Calculated properties

Formula; Space group; Case; Theory; Substitution energy [eV]
Sc6ZnTe2; P-62m, No. 189; Hf_Sc center (12-fold site), 1 in 18; HSE06; 0.3